{"compound": "Mn(AsF6)2 (manganese(II) hexafluoroarsenate)", "space_group": "No. 122", "method": "r2SCAN+U", "maximum spin moment within an atomic sphere [Bohr magnetons]": 4.34, "mean spin splitting ⟨ΔEs⟩ of the filled bands (topmost 1 eV) [eV]": 0.000, "splitting between spin-up and spin-down bands averaged over the bottom 1 eV of empty states [eV]": 0.00, "stabilization energy of the best altermagnetic state over the best competing magnetic state [meV per magnetic atom]": 0.0}
{"compound": "Cs2AcPuO6", "space_group": "No. 225", "method": "r2SCAN+U", "maximum spin moment within an atomic sphere [Bohr magnetons]": 1.31}
{"compound": "YCo2Ga3", "space_group": "No. 191", "method": "r²SCAN", "maximum spin moment within an atomic sphere [Bohr magnetons]": 1.23}
{"compound": "Mn2Pt5Ge", "space_group": "Pbam", "method": "r²SCAN", "maximum spin moment within an atomic sphere [Bohr magnetons]": 4.15, "stabilization energy of the best altermagnetic state over the best competing magnetic state [meV per magnetic atom]": -11}
{"compound": "C5H9Br4FeN2", "space_group": "No. 4", "method": "r2SCAN+rVV10", "maximum spin moment within an atomic sphere [Bohr magnetons]": 3.77, "stabilization energy of the best altermagnetic state over the best competing magnetic state [meV per magnetic atom]": -0.5}
{"compound": "CeYPdSe3", "space_group": "Cmcm", "method": "r²SCAN", "maximum spin moment within an atomic sphere [Bohr magnetons]": 1.02}
{"compound": "Mg2FeV3O11", "space_group": "No. 2", "method": "r2SCAN+U", "maximum spin moment within an atomic sphere [Bohr magnetons]": 3.99}
{"compound": "BaAgCr2O8", "space_group": "P-1", "method": "r²SCAN", "maximum spin moment within an atomic sphere [Bohr magnetons]": 0.45}
{"compound": "Cr2C (dichromium carbide)", "space_group": "No. 60", "method": "r²SCAN", "maximum spin moment within an atomic sphere [Bohr magnetons]": 1.88, "stabilization energy of the best altermagnetic state over the best competing magnetic state [meV per magnetic atom]": -93}
{"compound": "Co3Cr4(PO4)6", "space_group": "P-1", "method": "r2SCAN+U", "maximum spin moment within an atomic sphere [Bohr magnetons]": 2.62}
{"compound": "UNiZn", "space_group": "No. 189", "method": "r²SCAN", "maximum spin moment within an atomic sphere [Bohr magnetons]": 1.95}
{"compound": "CeNiIn", "space_group": "P-62m", "method": "r²SCAN", "maximum spin moment within an atomic sphere [Bohr magnetons]": 0.83}
{"compound": "CaLaCo", "space_group": "No. 164", "method": "r²SCAN", "maximum spin moment within an atomic sphere [Bohr magnetons]": 1.65}
{"compound": "Na4RuN3", "space_group": "Cc", "method": "r²SCAN", "maximum spin moment within an atomic sphere [Bohr magnetons]": 0.31, "mean spin splitting ⟨ΔEs⟩ of the filled bands (topmost 1 eV) [eV]": 0.012, "splitting between spin-up and spin-down bands averaged over the bottom 1 eV of empty states [eV]": 0.055, "stabilization energy of the best altermagnetic state over the best competing magnetic state [meV per magnetic atom]": 0.3}
{"compound": "NiPt3O6", "space_group": "No. 65", "method": "r2SCAN+U", "maximum spin moment within an atomic sphere [Bohr magnetons]": 1.73}
{"compound": "SrIrO3", "space_group": "No. 63", "method": "r²SCAN", "maximum spin moment within an atomic sphere [Bohr magnetons]": 0.40, "stabilization energy of the best altermagnetic state over the best competing magnetic state [meV per magnetic atom]": -16}
{"compound": "Rb2Os3TaO12", "space_group": "R-3m", "method": "r²SCAN", "maximum spin moment within an atomic sphere [Bohr magnetons]": 0.88}
{"compound": "MnGeO", "space_group": "No. 31", "method": "r²SCAN", "maximum spin moment within an atomic sphere [Bohr magnetons]": 3.60, "stabilization energy of the best altermagnetic state over the best competing magnetic state [meV per magnetic atom]": -50}
{"compound": "GdPdGe", "space_group": "No. 59", "method": "r²SCAN", "maximum spin moment within an atomic sphere [Bohr magnetons]": 7.10, "stabilization energy of the best altermagnetic state over the best competing magnetic state [meV per magnetic atom]": -5.3}
{"compound": "Mn2NiPd6", "space_group": "No. 69", "method": "r²SCAN", "maximum spin moment within an atomic sphere [Bohr magnetons]": 4.03}
{"compound": "CsRbGd2Te4", "space_group": "P-6m2", "method": "r2SCAN+rVV10", "maximum spin moment within an atomic sphere [Bohr magnetons]": 7.03, "stabilization energy of the best altermagnetic state over the best competing magnetic state [meV per magnetic atom]": -1.4}
{"compound": "Ba2SnVO6", "space_group": "No. 139", "method": "r2SCAN+U", "maximum spin moment within an atomic sphere [Bohr magnetons]": 0.80}
{"compound": "La3CoInS7", "space_group": "No. 173", "method": "r²SCAN", "maximum spin moment within an atomic sphere [Bohr magnetons]": 2.47, "stabilization energy of the best altermagnetic state over the best competing magnetic state [meV per magnetic atom]": -9.1}
{"compound": "LiCo2O4", "space_group": "No. 15", "method": "r2SCAN+U", "maximum spin moment within an atomic sphere [Bohr magnetons]": 1.02, "stabilization energy of the best altermagnetic state over the best competing magnetic state [meV per magnetic atom]": -2.8}